formula	symmetry	system	theory	enthalpy of formation [eV/atom]	observed
In₂HfS₃	P2₁/m, monoclinic	-	DFT (r2SCAN)	-1.12	-
ScV₂O₆	C2/m, monoclinic	-	r2SCAN+U	-2.79	-
Cs₈Cd₈MnIn₇F₄₈	P1̄, triclinic	-	DFT (r2SCAN)	-2.79	-
hexagonal InGaO₃	P6₃/mmc, hexagonal	-	r2SCAN+rVV10	-2.03	-
telluronevskite (Bi₃TeSe₂)	P3̄m1, trigonal	-	r2SCAN+rVV10	-0.32	-
Ho₂NiSi₃	Fmmm, orthorhombic	-	DFT (r2SCAN)	-0.91	-
Sr2ScTaO6	P21/c	-	DFT (r2SCAN)	-3.50	-
CuAlSeS	Cc, monoclinic	-	DFT (r2SCAN)	-0.86	-
Sr5Cr5O14	R-3m	-	r2SCAN+U	-2.68	-
Ti₄PbC₃	P6₃/mmc, hexagonal	-	DFT (r2SCAN)	-0.85	-
BaGdO₃	R3̄c, rhombohedral	-	DFT (r2SCAN)	-2.94	-
Au₃Al₂	Pnma, orthorhombic	-	DFT (r2SCAN)	-0.33	-
Ag₁₁ZnV₁₂F₇₂	C2/m, monoclinic	-	DFT (r2SCAN)	-2.57	-
Cu₁₆Mg₇VO₃₂	Cm, monoclinic	-	r2SCAN+U	-1.25	-
cation-ordered wurtzite Zn₃WN₄	-	-	DFT (r2SCAN)	-0.41	-
clinobarylite (BaBe₂Si₂O₇)	-	-	r2SCAN+rVV10	-3.21	-
GaSe	I4/mmm, tetragonal	-	r2SCAN+rVV10	-0.45	GaSe (phase not stated): formation enthalpy -146.4 kJ/mol (298 K)
CdZn₂O₃	Cc, monoclinic	-	DFT (r2SCAN)	-1.46	-
TiGeO4	Cmmm	-	DFT (r2SCAN)	-2.56	-
Li₄Ag₇Cd	P1̄, triclinic	-	DFT (r2SCAN)	-0.14	-
AuIn₁₆Ge₁₆Te₄₇	Cm, monoclinic	-	r2SCAN+rVV10	-0.25	-
Zr₃₆B	P3̄m1, trigonal	non-spin-polarized	DFT (r2SCAN)	-0.01	-
RuBe₄Zn	F4̄3m, cubic	-	DFT (r2SCAN)	-0.21	-
Ag8RuSb7S8	P1	-	r2SCAN+rVV10	-0.03	-